Computed values

| formula | symmetry | functional | rigidity modulus [GPa] | E-modulus [GPa] | negative ratio of transverse to axial strain | D_calc [g cm⁻³] | B [GPa] | A^U |
|---|---|---|---|---|---|---|---|---|
| monoclinic AgScSrTe3 | P21/m | r2SCAN+rVV10 | 19.0 | 49.3 | 0.30 | 5.89 | 39.7 | 2.4 |
| Y6C3S2 | C2/m | r²SCAN | 65.6 | 159 | 0.21 | 4.69 | 91.8 | 0.13 |
| orthorhombic AgMg4Sr | Pmma | r²SCAN | 20.0 | 50.5 | 0.26 | 3.11 | 35.2 | 1.0 |
| tetragonal Ca3Ga4Y | P4/mmm | r²SCAN | 30.4 | 75.2 | 0.24 | 4.25 | 47.4 | 1.9 |
| Sr3In8Ga3 | Immm | r²SCAN | 17.8 | 46.7 | 0.32 | 6.20 | 41.9 | 0.36 |
| orthorhombic Ba2CuGe2Si | Fmmm | r²SCAN | 40.6 | 97.4 | 0.20 | 5.40 | 53.7 | 0.17 |
| rhombohedral AsLa2Te | R-3m | r2SCAN+rVV10 | 36.5 | 92.4 | 0.27 | 6.33 | 65.7 | 1.8 |
| hexagonal EuGe3 | P63/mmc | r²SCAN | 24.6 | 63.4 | 0.29 | 7.06 | 49.7 | 0.81 |